Calculated properties

At the rev-vdW-DF2 level, the reaction SiN(CH3)2* → N(CH3)2* + Si* on Si-terminated C49-TiSi2(021) (axes a < c < b) shows a N-Si separation at the saddle point for the dissociating bond of 2.64 angstrom, a modulus of the imaginary harmonic frequency of the transition structure on a rigid slab of 85 cm⁻¹, a net atomic Bader charges summed over the adsorbate in the transition state of -0.59 e and a zero-point vibrational energy correction to the forward reaction barrier of -0.02 eV.
According to r²SCAN-D4/SMD//B3LYP-D4, the aqueous oxidation of the Ge-Ge bond of GeH(GeH3)F-GeH3 (a cluster model of germanium) by peracetic acid (3 further explicit waters, etchant at 1 mol/L, an alternative to the lowest path found, one-step oxidation) (remark: this method missed its lab check; ωB97M-V's barriers for Ge and SiGe are far above those from measured etch rates) has a largest free energy barrier at 25 °C measured from the reactants or any preceding minimum of 70.9 kJ mol⁻¹.
According to rev-vdW-DF2, a single Mn adatom on α-cristobalite SiO2(101) with 4.9 single silanols per nm² (unreacted with the surface) (remark: the same calculation in r2SCAN+rVV10 missed its lab check) has an energy released on adsorbing a free atom from vacuum (positive if exothermic) of 0.38 eV.
At the r2SCAN level, fluorine incorporated in place of oxygen in an amorphous oxide of In, Ga and Zn in the atomic ratio 4:2:3 (at an O site originally bonded to Zn at 2.08 Å, In at 2.11 Å, In at 2.18 Å, In at 2.21 Å, Fermi level at the conduction band minimum, against ½F2 and ½O2) (remark: a learned potential made the glass; not checked against measurements; one site in one model; in a larger cell the conduction band may take its electrons) shows a defect formation energy, q = -1 of 0.85 eV.
According to HSE06, Hg on Zr's site in monoclinic ZrO2 (P21/c) (net spin 1 μB at charge -3 and 0 μB at charge -4) (remark: one charge is never the lowest (negative U); it has rearranged away from the named sites; such values missed their lab check) has a Franck–Condon shift d_FC in charge state -3, from the geometry of charge state -4 of 1.34 eV, a Huang–Rhys S of the final charge state -3 after a vertical transition at the geometry of charge state -4 of 89, an effective phonon energy at charge -3, -3/-4 configuration coordinate of 12 meV, a Franck–Condon shift d_FC in charge state -4, from the geometry of charge state -3 of 1.55 eV, a Huang–Rhys S of the final charge state -4 after a vertical transition at the geometry of charge state -3 of 75 and an effective phonon energy at charge -4, -3/-4 configuration coordinate of 18 meV.
According to optB88-vdW//rev-vdW-DF2, atomic Rh adsorbed on Rh(111) precovered with 9.9 AlF per nm² (1.01 nm² cell) (remark: the same calculation in rev-vdW-DF2 missed its lab check on clean surfaces) has a formation energy with solid elemental Rh as reference of -0.51 eV and a ΔΔE_ads vs. clean surface (positive = weaker binding) of -1.98 eV.
According to LAK on r²SCAN geometries, an O atom (bonded to 4 Zn; 3.29 Å from the defect) at an O vacancy (charge 0; the missing O was bonded to 2 In and 2 Zn; nearest metals In at 1.4 Å, Zn at 2.2 Å, Zn at 2.6 Å, Zn at 2.6 Å and In at 2.7 Å) in In-Ga-Zn oxide (amorphous, 5:1:6 metal atomic ratio) (remark: such values missed their lab check; a learned potential made the glass; the sign means little, as η is near 1) has a NQCC C_Q for ¹⁷O of -2.70 MHz.
At the PBEsol level, tantalum at the Σ17 (530)[001] symmetric tilt boundary of bcc Mo (one solute atom per 0.87 nm²) (remark: only its sign in r2SCAN was checked against measurements) shows a Rice-Wang change in work of separation per solute atom, solute at its most stable site on either fracture surface (negative if embrittling) of 0.04 eV.
According to LAK on r²SCAN geometries, an O atom (bonded to 1 In, 1 Ga and 1 Zn; 3.09 Å from the defect) at interstitial H (charge -1; as H on metal; nearest metals Ga at 1.6 Å, In at 2.6 Å, Zn at 2.7 Å, In at 3.4 Å and Ga at 3.6 Å) in low-density a-InGaZnO4 (ρ = 4.75 g/cm³) (remark: such values missed their lab check; a learned potential made the glass; usually not the lowest form at this charge; the sign means little, as η is near 1) has a NQCC C_Q for ¹⁷O of 5.30 MHz.
According to HSE06 on r²SCAN geometries, N interstitial at the 30° Shockley partial dislocation in cubic Si (Fd-3m) (Burgers vector 1/6⟨112⟩, line along ⟨110⟩, glide plane (111), core structure: glide set, with its core atoms paired along the line, one defect per 15.4 Å of line) (remark: the same calculation in r2SCAN missed its lab check) has a defect–dislocation binding energy at E_F = E_V + 0.16 eV, positive for attraction of 1.22 eV and a defect–dislocation binding energy at E_F = E_V + 1.11 eV, positive for attraction of 1.39 eV.
According to B2GP-PLYP-D3(BJ)//ωB97X-D3(BJ), e + SiHBr → Br + SiH+ + 2e (dissociative ionization, gas phase) (remark: not checked against measurements) has a thermochemical onset at 0 K of 11.56 eV.
According to r²SCAN+rVV10, Zn-Zr co-doped wurtzite AlN with 16.7% Zn and 16.7% Zr on the cation sites (stress-free, one quasi-random Al32Zn8Zr8N48 cell, lowest unconstrained path found for polarization reversal in 48 formula units) has a volume per cation site (TS) of 22.90 Å3, a transition-state c/a ratio of 1.551 and a calculated E_g (at the transition state) of 1.97 eV.
At the r2SCAN level, F on O's site next to Ti on Hf's site in monoclinic HfO2 (P21/c) (in its lowest form at each charge) (remark: the supercell may bias an open shell's anisotropy; not checked against measurements) shows a strain derivative of the defect formation energy, dE_f/dε, for biaxial tension in the (001) plane, q = -1, E_F at the VBM of -22 meV/% and a strain derivative of the defect formation energy under uniaxial tension along [100], charge state -1, Fermi level at the VBM of -64 meV/%.
According to scalar-relativistic PBE0, an isolated pair of neutral Al and Cu atoms (lowest electronic state found, relative to the separate atoms) (remark: not checked against measurements) has a V(r = 0.2 Å) of 7197.8 eV, a V(r = 0.25 Å) of 4573.5 eV, a V(r = 0.3 Å) of 2985.1 eV, a V(r = 0.35 Å) of 2019.6 eV, a V(r = 0.4 Å) of 1409.4 eV and a V(r = 0.45 Å) of 1009.3 eV.
According to HSE06 + Boltzmann transport with a constant mean free path, monoclinic AgBi6S9 (C2/m) (r2SCAN structure, axes b < a < c) (remark: not checked against measurements; without dispersion, so weakly bound layers or chains may lie too far apart) has a [ρ(B) − ρ(0)]/ρ(0) (orbital, B ⊥ J, mean of three axes, Bλ = 100 T nm) of 3.5 %, a [ρ(B) − ρ(0)]/ρ(0) (orbital, B ⊥ J, mean of three axes, Bλ = 1000 T nm) of 100 %, a three-axis-averaged longitudinal orbital magnetoresistance at Bλ = 100 T·nm of 3.8 % and a three-axis-averaged longitudinal orbital magnetoresistance at Bλ = 1000 T·nm of 45 %.
At the r2SCAN level, a Zn atom (bonded to 4 O; 3.84 Å from the defect) at interstitial H (charge -1; as H on metal; nearest metals Zn at 1.6 Å, Zn at 1.8 Å, In at 2.2 Å, Zn at 2.6 Å and Zn at 3.4 Å) in amorphous In-Zn-O with In:Zn = 1:3 (remark: such values missed their lab check; a learned potential made the glass; usually not the lowest form at this charge; includes a lasting rearrangement of the glass) shows an electric quadrupole interaction constant C_Q(⁶⁷Zn) of 12.0 MHz and an asymmetry η_Q of the quadrupole coupling tensor of 0.67.